Computed values

PBEsol ΔSCF on r²SCAN geometries run on Cu2O (Pn-3m), Cl on O's site next to Cl on O's site, charge -2, atom: Cl with 6 Cu at 2.35 to 2.88 Å and 1 O at 2.86 Å, part of the defect (remark: such values missed their lab check, which had only other elements) finished: Cl 2p binding energy minus that of chlorine substituting for oxygen in charge state +1 = -4.21 eV